compound & space group & case & method & remark & result \\
\hline
h-BN & - & B–O defect pair ($\mathrm{B_{N}}$–$\mathrm{O_{N}}$), at the measured lattice, charge 0, spin 1/2, about C1 symmetry, nucleus: O with 3 B at 1.44 to 1.53 Å, part of the defect, 2.62 Å from the atom with the most spin & HSE & - & Fermi contact hyperfine coupling a$_{iso}$ of ¹⁷O 0.55 MHz; uniaxial hyperfine constant b of the oxygen-17 nucleus (A∥ = a + 2b) -1.35 MHz; ¹⁷O quadrupole coupling constant 4.76 MHz; η 0.54; Voronoi atomic spin population ρ 0.011 electrons; p-projected spin magnetization within the atom's PAW sphere 0.004 electrons \\
titanium nitride Ti$_2$N & #136 & Cr interstitial ($\mathrm{Cr_{i}}$) & r²SCAN & not checked against measurements & heat of solution of Cr from bulk chromium 4.92 eV \\
the reaction SiHCl3* → SiCl3* + H* on Ni/Si-terminated NiSi(111) precovered with 1.9 (EtCp) per nm² & - & 1.54 nm² cell & RPBE//rev-vdW-DF2 & the saddle is mainly another motion than the bond's breaking; the reactant is unbound in this method, so this means little & reaction barrier measured from the adsorbed reactant 0.36 eV \\
amorphous gallium zinc oxide with an atomic Ga:Zn ratio of 1:2 & - & Zn atom (bonded to 5 O; 4.00 Å from the defect) at interstitial H (charge -1; as H on metal; nearest metals Zn at 1.6 Å, Zn at 1.7 Å, Ga at 2.5 Å, Zn at 2.9 Å and Zn at 2.9 Å) & LAK on r2SCAN geometries & such values missed their lab check; a learned potential made the glass; usually not the lowest form at this charge; includes a lasting rearrangement of the glass; the sign means little, as η is near 1 & ⁶⁷Zn NQCC (C_Q) 31.1 MHz \\